Simulation summary

gallium zinc oxide (amorphous, 1 Ga per 2 Zn), O atom (neighbours Ga at 1.86 Å (which has 4 O), Ga at 2.01 Å (5 O), Zn at 2.07 Å (4 O), Zn at 2.37 Å (4 O)), defect-free, quenched sample 3, 1 eV broadening, energy scale calibrated to ZnO's measured peak; r2SCAN with a full core hole (remark: not checked against measurements; a learned potential made the glass); O K-edge σ_abs at peak 1 of 2 1.36 Mb; X-ray absorption cross-section σ at the 2nd of 2 O K-edge peaks 0.58 Mb
amorphous 5:1:3 indium-gallium-zinc oxide, O atom (neighbours Zn at 1.95 Å (which has 4 O), In at 2.10 Å (5 O), In at 2.20 Å (5 O), In at 2.37 Å (6 O); 1.8 Å from the defect) at an O vacancy (charge +2; the missing O was bonded to 2 In and 2 Zn; nearest metals Zn at 1.8 Å, Zn at 2.0 Å, In at 2.4 Å, In at 2.4 Å and Ga at 3.1 Å), 1 eV broadening, energy scale calibrated to ZnO's measured peak; r2SCAN with a full core hole (remark: not checked against measurements; a learned potential made the glass; includes a lasting rearrangement of the glass); O K-edge σ_abs at peak 1 of 3 0.97 Mb; X-ray absorption cross-section σ at the 2nd of 3 O K-edge peaks 0.89 Mb; O K-edge XAS peak height (absolute cross section, 3rd of 3 peaks) 0.43 Mb
amorphous InGaZnO4 (a-InGaZnO4), O atom (neighbours Ga at 1.85 Å (which has 4 O), Zn at 1.99 Å (4 O), Zn at 2.00 Å (4 O), In at 2.44 Å (5 O); 1.94 Å from the defect) at an O vacancy (charge +2; the missing O was bonded to 1 In and 2 Zn; nearest metals Zn at 2.0 Å, In at 2.2 Å, Zn at 2.4 Å, Ga at 2.7 Å and Ga at 2.7 Å), 1 eV broadening, energy scale calibrated to ZnO's measured peak; r2SCAN with a full core hole (remark: not checked against measurements; a learned potential made the glass); O K-edge σ_abs at peak 1 of 2 1.10 Mb; X-ray absorption cross-section σ at the 2nd of 2 O K-edge peaks 0.59 Mb
indium zinc oxide (amorphous, 1 In per 5 Zn), O atom (of a hydroxyl; neighbours Zn at 2.06 Å (which has 4 O), Zn at 2.07 Å (4 O), Zn at 2.09 Å (4 O); H at 0.970 Å; 0.97 Å from the defect) at interstitial H (charge +1; as a hydroxyl; nearest metals Zn at 2.4 Å, Zn at 2.5 Å, Zn at 2.5 Å, Zn at 2.6 Å and Zn at 2.7 Å), 1 eV broadening, energy scale calibrated to ZnO's measured peak; r2SCAN with a full core hole (remark: not checked against measurements; a learned potential made the glass; includes a lasting rearrangement of the glass); O K-edge σ_abs at peak 1 of 2 1.40 Mb; X-ray absorption cross-section σ at the 2nd of 2 O K-edge peaks 0.54 Mb
indium zinc oxide (amorphous, 2 In per 1 Zn), O atom (neighbours In at 2.07 Å (which has 5 O), In at 2.08 Å (6 O), In at 2.08 Å (5 O)), defect-free, quenched sample 5, 1 eV broadening, energy scale calibrated to ZnO's measured peak; r2SCAN with a full core hole (remark: not checked against measurements; a learned potential made the glass); O K-edge σ_abs at peak 1 of 4 0.97 Mb; X-ray absorption cross-section σ at the 2nd of 4 O K-edge peaks 0.71 Mb; O K-edge XAS peak height (absolute cross section, 3rd of 4 peaks) 0.68 Mb; σ_peak (O K-edge, peak 4 of 4) 0.37 Mb
amorphous In-Ga-Zn oxide (In:Ga:Zn = 3:2:1), O atom (neighbours Ga at 1.82 Å (which has 4 O), In at 2.08 Å (6 O), In at 2.14 Å (6 O)), defect-free, quenched sample 1, 1 eV broadening, energy scale calibrated to ZnO's measured peak; LAK with a full core hole on r2SCAN geometries (remark: not checked against measurements; a learned potential made the glass); O K-edge σ_abs at peak 1 of 4 0.87 Mb; X-ray absorption cross-section σ at the 2nd of 4 O K-edge peaks 0.75 Mb; O K-edge XAS peak height (absolute cross section, 3rd of 4 peaks) 0.75 Mb; σ_peak (O K-edge, peak 4 of 4) 0.34 Mb
gallium zinc oxide (amorphous, 2 Ga per 1 Zn), O atom (of a hydroxyl; neighbours Ga at 1.95 Å (which has 5 O), Zn at 2.10 Å (4 O), Zn at 2.10 Å (5 O); H at 1.000 Å; 1.0 Å from the defect) at interstitial H (charge +1; as a hydroxyl; nearest metals Ga at 2.4 Å, Zn at 2.5 Å, Zn at 2.5 Å, Ga at 2.7 Å and Ga at 2.8 Å), 1 eV broadening, energy scale calibrated to ZnO's measured peak; LAK with a full core hole on r2SCAN geometries (remark: not checked against measurements; a learned potential made the glass); O K-edge XAS cross section at the maximum of the sole peak 1.66 Mb
amorphous In2O3 (a-In2O3), O atom (neighbours In at 2.09 Å (which has 5 O), In at 2.15 Å (5 O), In at 2.19 Å (5 O), In at 2.31 Å (6 O)), defect-free, quenched sample 7, 1 eV broadening, energy scale calibrated to ZnO's measured peak; r2SCAN with a full core hole (remark: not checked against measurements; a learned potential made the glass); O K-edge σ_abs at peak 1 of 2 1.13 Mb; X-ray absorption cross-section σ at the 2nd of 2 O K-edge peaks 0.84 Mb
gallium zinc oxide (amorphous, 1 Ga per 5 Zn), O atom (neighbours Ga at 1.91 Å (which has 3 O), Zn at 2.00 Å (4 O), Zn at 2.00 Å (4 O), Zn at 2.17 Å (4 O); 2.48 Å from the defect) at an O vacancy (charge 0; the missing O was bonded to 1 Ga and 3 Zn; nearest metals Ga at 1.4 Å, Zn at 1.7 Å, Zn at 2.0 Å, Zn at 2.3 Å and Zn at 3.4 Å), 1 eV broadening, energy scale calibrated to ZnO's measured peak; r2SCAN with half a core hole (remark: not checked against measurements; a learned potential made the glass); O K-edge σ_abs at peak 1 of 2 1.24 Mb; X-ray absorption cross-section σ at the 2nd of 2 O K-edge peaks 0.86 Mb
indium zinc oxide (amorphous, 5 In per 1 Zn), O atom (neighbours In at 2.14 Å (which has 6 O), In at 2.14 Å (5 O), Zn at 2.15 Å (5 O), In at 2.25 Å (6 O)), defect-free, quenched sample 6, 1 eV broadening, energy scale calibrated to ZnO's measured peak; r2SCAN with half a core hole (remark: not checked against measurements; a learned potential made the glass); O K-edge σ_abs at peak 1 of 2 1.08 Mb; X-ray absorption cross-section σ at the 2nd of 2 O K-edge peaks 0.92 Mb
amorphous In-Ga-Zn oxide (In:Ga:Zn = 3:1:1), O atom (neighbours Zn at 1.89 Å (which has 4 O), In at 2.03 Å (5 O), In at 2.12 Å (5 O)), defect-free, quenched sample 5, 1 eV broadening, energy scale calibrated to ZnO's measured peak; r2SCAN with half a core hole (remark: not checked against measurements; a learned potential made the glass); O K-edge σ_abs at peak 1 of 4 0.60 Mb; X-ray absorption cross-section σ at the 2nd of 4 O K-edge peaks 0.93 Mb; O K-edge XAS peak height (absolute cross section, 3rd of 4 peaks) 1.06 Mb; σ_peak (O K-edge, peak 4 of 4) 0.76 Mb
gallium zinc oxide (amorphous, 5 Ga per 1 Zn), O atom (neighbours Ga at 1.82 Å (which has 4 O), Ga at 1.87 Å (4 O), Zn at 2.26 Å (5 O)), defect-free, quenched sample 4, rearranged to a lower form, 1 eV broadening, energy scale calibrated to ZnO's measured peak; LAK with a full core hole on r2SCAN geometries (remark: not checked against measurements; a learned potential made the glass); O K-edge σ_abs at peak 1 of 2 1.24 Mb; X-ray absorption cross-section σ at the 2nd of 2 O K-edge peaks 0.40 Mb
amorphous In-Ga oxide (In:Ga = 3:1), O atom (neighbours Ga at 1.90 Å (which has 6 O), In at 2.15 Å (5 O), In at 2.29 Å (6 O)), defect-free, quenched sample 6, 1 eV broadening, energy scale calibrated to ZnO's measured peak; r2SCAN with half a core hole (remark: not checked against measurements; a learned potential made the glass); O K-edge σ_abs at peak 1 of 3 0.79 Mb; X-ray absorption cross-section σ at the 2nd of 3 O K-edge peaks 0.83 Mb; O K-edge XAS peak height (absolute cross section, 3rd of 3 peaks) 0.97 Mb
amorphous In-Ga-Zn oxide (In:Ga:Zn = 10:1:1), O atom (neighbours Ga at 1.84 Å (which has 4 O), Zn at 2.07 Å (5 O), In at 2.14 Å (5 O)), defect-free, quenched sample 5, 1 eV broadening, energy scale calibrated to ZnO's measured peak; r2SCAN with a full core hole (remark: not checked against measurements; a learned potential made the glass); O K-edge σ_abs at peak 1 of 3 1.17 Mb; X-ray absorption cross-section σ at the 2nd of 3 O K-edge peaks 0.90 Mb; O K-edge XAS peak height (absolute cross section, 3rd of 3 peaks) 0.46 Mb
amorphous 1:4:1 indium-gallium-zinc oxide, O atom (neighbours Ga at 1.87 Å (which has 4 O), Ga at 2.04 Å (6 O), In at 2.08 Å (5 O)), defect-free, quenched sample 2, 1 eV broadening, energy scale calibrated to ZnO's measured peak; r2SCAN with a full core hole (remark: not checked against measurements; a learned potential made the glass); O K-edge σ_abs at peak 1 of 3 1.17 Mb; X-ray absorption cross-section σ at the 2nd of 3 O K-edge peaks 0.67 Mb; O K-edge XAS peak height (absolute cross section, 3rd of 3 peaks) 0.44 Mb
indium gallium oxide (amorphous, 2 In per 1 Ga), O atom (neighbours Ga at 1.92 Å (which has 3 O), In at 2.19 Å (6 O), In at 2.21 Å (5 O), In at 2.42 Å (6 O); 2.7 Å from the defect) at an O vacancy (charge 0; the missing O was bonded to 2 In and 2 Ga; nearest metals Ga at 1.6 Å, Ga at 1.7 Å, In at 2.6 Å, In at 2.8 Å and Ga at 3.4 Å), 1 eV broadening, energy scale calibrated to ZnO's measured peak; r2SCAN with a full core hole (remark: not checked against measurements; a learned potential made the glass; includes a lasting rearrangement of the glass); O K-edge σ_abs at peak 1 of 4 1.09 Mb; X-ray absorption cross-section σ at the 2nd of 4 O K-edge peaks 0.59 Mb; O K-edge XAS peak height (absolute cross section, 3rd of 4 peaks) 0.54 Mb; σ_peak (O K-edge, peak 4 of 4) 0.38 Mb
indium gallium oxide (amorphous, 1 In per 5 Ga), O atom (neighbours Ga at 1.91 Å (which has 5 O), In at 2.12 Å (6 O), In at 2.13 Å (5 O); 2.78 Å from the defect) at an O vacancy (charge 0; the missing O was bonded to 1 In and 2 Ga; nearest metals In at 1.5 Å, Ga at 1.8 Å, Ga at 2.5 Å, Ga at 3.4 Å and Ga at 3.7 Å), 1 eV broadening, energy scale calibrated to ZnO's measured peak; LAK with a full core hole on r2SCAN geometries (remark: not checked against measurements; a learned potential made the glass); O K-edge σ_abs at peak 1 of 4 1.12 Mb; X-ray absorption cross-section σ at the 2nd of 4 O K-edge peaks 0.81 Mb; O K-edge XAS peak height (absolute cross section, 3rd of 4 peaks) 0.62 Mb; σ_peak (O K-edge, peak 4 of 4) 0.54 Mb
gallium zinc oxide (amorphous, 1 Ga per 1 Zn), O atom (neighbours Zn at 1.86 Å (which has 3 O), Ga at 1.87 Å (4 O), Zn at 1.92 Å (4 O)), defect-free, quenched sample 5, 1 eV broadening, energy scale calibrated to ZnO's measured peak; LAK with a full core hole on r2SCAN geometries (remark: not checked against measurements; a learned potential made the glass); O K-edge σ_abs at peak 1 of 4 0.95 Mb; X-ray absorption cross-section σ at the 2nd of 4 O K-edge peaks 0.71 Mb; O K-edge XAS peak height (absolute cross section, 3rd of 4 peaks) 0.53 Mb; σ_peak (O K-edge, peak 4 of 4) 0.47 Mb
indium gallium oxide (amorphous, 1 In per 2 Ga), O atom (neighbours Ga at 1.82 Å (which has 4 O), Ga at 1.91 Å (5 O), In at 2.12 Å (6 O)), defect-free, quenched sample 6, 1 eV broadening, energy scale calibrated to ZnO's measured peak; r2SCAN with half a core hole (remark: not checked against measurements; a learned potential made the glass); O K-edge σ_abs at peak 1 of 3 0.78 Mb; X-ray absorption cross-section σ at the 2nd of 3 O K-edge peaks 1.14 Mb; O K-edge XAS peak height (absolute cross section, 3rd of 3 peaks) 0.91 Mb
amorphous In-Ga-Zn oxide (In:Ga:Zn = 5:1:6), O atom (of a hydroxyl; neighbours In at 2.18 Å (which has 5 O), In at 2.22 Å (6 O), In at 2.55 Å (6 O); H at 0.971 Å; 0.97 Å from the defect) at interstitial H (charge +1; as a hydroxyl; nearest metals In at 2.6 Å, In at 2.7 Å, In at 2.7 Å, Zn at 2.9 Å and Ga at 2.9 Å), 1 eV broadening, energy scale calibrated to ZnO's measured peak; r2SCAN with half a core hole (remark: not checked against measurements; a learned potential made the glass; includes a lasting rearrangement of the glass); O K-edge σ_abs at peak 1 of 4 1.06 Mb; X-ray absorption cross-section σ at the 2nd of 4 O K-edge peaks 0.93 Mb; O K-edge XAS peak height (absolute cross section, 3rd of 4 peaks) 0.91 Mb; σ_peak (O K-edge, peak 4 of 4) 0.47 Mb
indium zinc oxide (amorphous, 1 In per 2 Zn), O atom (neighbours Zn at 1.92 Å (which has 4 O), In at 2.03 Å (5 O), In at 2.08 Å (6 O)), defect-free, quenched sample 2, 1 eV broadening, energy scale calibrated to ZnO's measured peak; r2SCAN with half a core hole (remark: not checked against measurements; a learned potential made the glass); O K-edge σ_abs at peak 1 of 3 0.85 Mb; X-ray absorption cross-section σ at the 2nd of 3 O K-edge peaks 0.93 Mb; O K-edge XAS peak height (absolute cross section, 3rd of 3 peaks) 0.68 Mb
amorphous 2:1:3 indium-gallium-zinc oxide, O atom (neighbours In at 2.07 Å (which has 5 O), In at 2.16 Å (5 O), In at 2.21 Å (6 O), Zn at 2.37 Å (6 O)), defect-free, quenched sample 2, 1 eV broadening, energy scale calibrated to ZnO's measured peak; LAK with a full core hole on r2SCAN geometries (remark: not checked against measurements; a learned potential made the glass); O K-edge σ_abs at peak 1 of 4 0.79 Mb; X-ray absorption cross-section σ at the 2nd of 4 O K-edge peaks 0.96 Mb; O K-edge XAS peak height (absolute cross section, 3rd of 4 peaks) 0.59 Mb; σ_peak (O K-edge, peak 4 of 4) 0.36 Mb
amorphous Ga2O3 (a-Ga2O3), O atom (neighbours Ga at 1.81 Å (which has 4 O), Ga at 1.89 Å (5 O), Ga at 1.94 Å (5 O)), defect-free, quenched sample 5, 1 eV broadening, energy scale calibrated to ZnO's measured peak; LAK with a full core hole on r2SCAN geometries (remark: not checked against measurements; a learned potential made the glass); O K-edge σ_abs at peak 1 of 4 0.88 Mb; X-ray absorption cross-section σ at the 2nd of 4 O K-edge peaks 0.79 Mb; O K-edge XAS peak height (absolute cross section, 3rd of 4 peaks) 0.68 Mb; σ_peak (O K-edge, peak 4 of 4) 0.45 Mb
amorphous 4:1:1 indium-gallium-zinc oxide, O atom (neighbours Zn at 1.99 Å (which has 4 O), In at 2.14 Å (5 O), In at 2.23 Å (6 O), In at 2.34 Å (6 O)), defect-free, quenched sample 6, 1 eV broadening, energy scale calibrated to ZnO's measured peak; r2SCAN with half a core hole (remark: not checked against measurements; a learned potential made the glass); O K-edge σ_abs at peak 1 of 4 0.93 Mb; X-ray absorption cross-section σ at the 2nd of 4 O K-edge peaks 1.20 Mb; O K-edge XAS peak height (absolute cross section, 3rd of 4 peaks) 0.90 Mb; σ_peak (O K-edge, peak 4 of 4) 0.40 Mb
indium gallium oxide (amorphous, 1 In per 1 Ga), O atom (neighbours In at 2.05 Å (which has 4 O), In at 2.19 Å (5 O), In at 2.22 Å (6 O)), defect-free, quenched sample 6, 1 eV broadening, energy scale calibrated to ZnO's measured peak; r2SCAN with a full core hole (remark: not checked against measurements; a learned potential made the glass); O K-edge σ_abs at peak 1 of 3 0.87 Mb; X-ray absorption cross-section σ at the 2nd of 3 O K-edge peaks 0.85 Mb; O K-edge XAS peak height (absolute cross section, 3rd of 3 peaks) 0.41 Mb
amorphous 2:3:1 indium-gallium-zinc oxide, O atom (neighbours Ga at 1.84 Å (which has 5 O), Ga at 1.86 Å (5 O), Zn at 1.94 Å (5 O)), defect-free, quenched sample 1, 1 eV broadening, energy scale calibrated to ZnO's measured peak; r2SCAN with a full core hole (remark: not checked against measurements; a learned potential made the glass); O K-edge σ_abs at peak 1 of 3 1.20 Mb; X-ray absorption cross-section σ at the 2nd of 3 O K-edge peaks 0.72 Mb; O K-edge XAS peak height (absolute cross section, 3rd of 3 peaks) 0.49 Mb
amorphous 1:1:4 indium-gallium-zinc oxide, O atom (of a hydroxyl; neighbours Zn at 1.99 Å (which has 4 O), In at 2.17 Å (6 O), Ga at 2.27 Å (5 O); H at 0.982 Å; 0.98 Å from the defect) at interstitial H (charge +1; as a hydroxyl; nearest metals Zn at 2.3 Å, Ga at 2.6 Å, Ga at 2.7 Å, In at 2.9 Å and Zn at 2.9 Å), 1 eV broadening, energy scale calibrated to ZnO's measured peak; r2SCAN with half a core hole (remark: not checked against measurements; a learned potential made the glass); O K-edge σ_abs at peak 1 of 2 0.82 Mb; X-ray absorption cross-section σ at the 2nd of 2 O K-edge peaks 1.43 Mb
amorphous In-Ga-Zn oxide (In:Ga:Zn = 1:1:2), O atom (neighbours Ga at 1.87 Å (which has 4 O), Ga at 1.87 Å (4 O), Zn at 1.92 Å (4 O)), defect-free, quenched sample 7, rearranged to a lower form, 1 eV broadening, energy scale calibrated to ZnO's measured peak; LAK with a full core hole on r2SCAN geometries (remark: not checked against measurements; a learned potential made the glass); O K-edge σ_abs at peak 1 of 2 1.17 Mb; X-ray absorption cross-section σ at the 2nd of 2 O K-edge peaks 0.69 Mb
amorphous 1:3:2 indium-gallium-zinc oxide, O atom (neighbours Ga at 1.80 Å (which has 4 O), Zn at 1.87 Å (4 O), Zn at 1.99 Å (3 O)), defect-free, quenched sample 8, 1 eV broadening, energy scale calibrated to ZnO's measured peak; r2SCAN with half a core hole (remark: not checked against measurements; a learned potential made the glass); O K-edge σ_abs at peak 1 of 3 1.14 Mb; X-ray absorption cross-section σ at the 2nd of 3 O K-edge peaks 1.24 Mb; O K-edge XAS peak height (absolute cross section, 3rd of 3 peaks) 0.56 Mb
amorphous 1:3:6 indium-gallium-zinc oxide, O atom (of a hydroxyl; neighbours Ga at 1.93 Å (which has 4 O), Zn at 2.09 Å (4 O); H at 0.971 Å; 0.97 Å from the defect) at interstitial H (charge +1; as a hydroxyl; nearest metals Ga at 2.5 Å, Zn at 2.6 Å, In at 3.0 Å, Zn at 3.0 Å and Zn at 3.1 Å), 1 eV broadening, energy scale calibrated to ZnO's measured peak; r2SCAN with a full core hole (remark: not checked against measurements; a learned potential made the glass); O K-edge XAS cross section at the maximum of the sole peak 1.92 Mb
amorphous 1:2:1 indium-gallium-zinc oxide, O atom (neighbours Ga at 1.81 Å (which has 4 O), Zn at 1.87 Å (3 O), In at 2.08 Å (5 O); 2.71 Å from the defect) at an O vacancy (charge 0; the missing O was bonded to 1 In, 1 Ga and 1 Zn; nearest metals Ga at 1.7 Å, In at 1.8 Å, Zn at 1.9 Å, Ga at 3.7 Å and In at 4.0 Å), 1 eV broadening, energy scale calibrated to ZnO's measured peak; LAK with a full core hole on r2SCAN geometries (remark: not checked against measurements; a learned potential made the glass); O K-edge σ_abs at peak 1 of 4 0.83 Mb; X-ray absorption cross-section σ at the 2nd of 4 O K-edge peaks 0.77 Mb; O K-edge XAS peak height (absolute cross section, 3rd of 4 peaks) 0.79 Mb; σ_peak (O K-edge, peak 4 of 4) 0.43 Mb